Calculated properties

SnB2Se4 [#97]; DFT (LDA); V/N: 20.1 Å³/atom
Ta4ZrRh [#123]; DFT (PBEsol); ρ(300 K): 34.0 μΩ cm
CrAlSe3 [Cmc21]; rVV10; hole effective mass m_h* harmonically averaged over directions: 0.591 m_e; shear modulus (VRH average): 19.50 GPa; isotropic Young's modulus in the Voigt–Reuss–Hill (VRH) scheme: 50.39 GPa; maximum local spin moment: 2.942 Bohr magnetons; ν_VRH: 0.292
Mn2OsSi [#47], +1.2% biaxial strain in the (100) plane; DFT (r2SCAN) (remark: doubtful); electronic density of states near the Fermi level (within about 0.2 eV): 0.374 states/eV per atom; average v_F: 3.338 10⁵ m/s; spin polarization near E_F: 98.28 %; maximum local spin moment: 3.400 Bohr magnetons; strain energy: 4.282 meV/atom; average in-plane stress (tensile positive): 4.636 GPa
TaNb3As2P2 [#8], -3.6% biaxial strain in the (001) plane, other dimensions held; DFT (r2SCAN); lowest zone-center optical phonon frequency (negative if imaginary): 145.1 cm-1
open-framework Si (Si24), -1.6% uniaxial strain along [010]; DFT (r2SCAN) (remark: without LO-TO splitting); maximum zone-center phonon frequency (no LO-TO splitting): 548 cm-1; vs experiment: unstrained Si (Fd-3m): highest zone-centre phonon 520 cm⁻¹ (Raman scattering)
CdGeO3 [R-3], on the lattice of ZnGeO3; DFT (PBEsol); calculated VBM–CBM gap: 2.50 eV
TiV2Cu [#216]; SevenNet-0 (machine-learned potential); incompressibility: 145 GPa
Sb4O7 [#2]; DFT (PBEsol); V/N: 14.6 Å³/atom
BaCaY4O8 [F-43m]; DFT (LDA); V/N: 16.1 Å³/atom
ZrNbCN [P4/mmm]; LAK; V/N: 12.1 Å³/atom
AgCu [#123]; PET-OMAD-S (machine-learned potential) (remark: without LO-TO splitting); maximum zone-center phonon frequency (no LO-TO splitting): 209 cm-1